Calculated properties

r²SCAN+rVV10 predicts that Na3BiS4 (P-42_1c, No. 114) has an E_f of -0.80 eV/atom.
r²SCAN+rVV10 predicts that C11b Ti2Pd has an E_f of -0.45 eV/atom.
DFT-r2SCAN predicts that LiSmS2 (R-3m) has an E_f of -2.08 eV/atom.
r²SCAN+rVV10 gives YbC6 (P6_3/mmc, No. 194) an E_f of -0.08 eV/atom.
r²SCAN+rVV10 predicts that Cs2Ru3Rh3P5 (Imm2, No. 44) has an E_f of -0.74 eV/atom.
DFT-r2SCAN gives BeGa2I4 (P2_1, No. 4) an E_f of -0.45 eV/atom.
DFT-r2SCAN predicts that Ir2Ga3 (P-3m1, No. 164) has an E_f of -0.42 eV/atom.
DFT-r2SCAN gives OsRh2Ir2 (C2/m, No. 12) an E_f of 0.00 eV/atom.
HSE06+D3 gives Li2PdCl6 (Pnnm, No. 58) an E_f of -1.19 eV/atom.
DFT-r2SCAN gives CaCeBi2O6 (P-1, No. 2) an E_f of -2.36 eV/atom.
r²SCAN+rVV10 predicts that Sc2Pt2Hg (Pmmn, No. 59) has an E_f of -1.00 eV/atom.
DFT-r2SCAN gives Sr3H2(BH4)2F2 (P21/c) an E_f of -1.14 eV/atom.
r²SCAN+rVV10 predicts that Ba8Ge8H3 (Cmm2, No. 35) has an E_f of -0.68 eV/atom.
DFT-PBE gives NiAs-type RhBi an E_f of -0.15 eV/atom.
DFT-r2SCAN predicts that VWSi4 (P6_422, No. 181) has an E_f of -0.37 eV/atom.
DFT-r2SCAN gives ordered Mg0.5Zn0.5O (C2/m, No. 12) an E_f of -2.27 eV/atom.
DFT-PBE predicts that Li2BaLaGe3 (Cmcm, No. 63) has an E_f of -0.59 eV/atom.
DFT (LDA) gives Zr2CoAg2 (I4/mmm, No. 139) an E_f of -0.15 eV/atom.
DFT-r2SCAN predicts that MgPt2Si (P6_3/mmc, No. 194) has an E_f of -0.80 eV/atom.
r²SCAN+rVV10 predicts that ThBrF3 (Pnma, No. 62) has an E_f of -3.86 eV/atom.
Experiment gives Mo2C (Pbcn) a formation enthalpy of -52.3 kJ/mol (orthorhombic, 298 K). DFT-r2SCAN gives Mo2C (Pbcn) an E_f of -0.13 eV/atom.
DFT-r2SCAN gives cubic Ba2BiTaO6 an E_f of -2.76 eV/atom.
DFT-r2SCAN predicts that TaCo2Ni (C2/m, No. 12) has an E_f of -0.19 eV/atom.
DFT-r2SCAN predicts that ThNb2N4 (C2/m) has an E_f of -1.33 eV/atom.
DFT-r2SCAN predicts that Ti3Nb2Ge3 (I4/m, No. 87) has an E_f of -0.65 eV/atom.
r²SCAN+rVV10 gives spinel CdSc2Se4 an E_f of -1.62 eV/atom.
DFT-r2SCAN predicts that LiGaO2 (lithium gallate) (Fd-3m, No. 227) has an E_f of -2.17 eV/atom.
DFT-r2SCAN predicts that Y2Pd2In (P4/mbm, No. 127) has an E_f of -0.92 eV/atom.
DFT-r2SCAN gives Heusler Ni2ZrAl an E_f of -0.61 eV/atom.
DFT-r2SCAN gives NiCuAl4 (P4/mmm) an E_f of -0.34 eV/atom.
In the lab, FeSb (P63/mmc) shows a formation enthalpy of -10 kJ/mol, or -0.0518 eV/atom (298 K). DFT-r2SCAN predicts that NiAs-type iron monoantimonide has an E_f of 0.09 eV/atom.
DFT-r2SCAN predicts that Na4O(SO4) (I-4, No. 82) has an E_f of -1.69 eV/atom.